With r2SCAN+rVV10, we obtain for the etch step (*O)3SiH + HF(g) + H2O(g) → (*O)3SiF + H2(g) + H2O(g) (HF replacing H, with H2O as the proton's relay) on α-cristobalite SiO2(101) with 4.9 Si-H per nm² (A$_{cell}$ = 1.63 nm²) a d(Si–F) of the new bond in the product of 1.58 Å.
Calculations on the etch step (*Si)2(*SiF)Si• + CHF3(g) → (*Si)2(*SiF)SiF + CHF2(g) (the dangling bond taking F from CHF3) on mono-F-terminated Si(100)-(2×1) (one F bonded to each dimer atom) (1.18 nm² slab cell) with r2SCAN+rVV10 yield a bond length of the newly formed Si–F bond in the product state of 1.60 Å.